Calculated properties

[r²SCAN] Sc2InAlN4 (R-3m): lattice constant a = 3.155 Å, lattice constant c = 30.56 Å, density = 5.441 g/cm³, mean distance to the nearest neighbour = 2.200 Å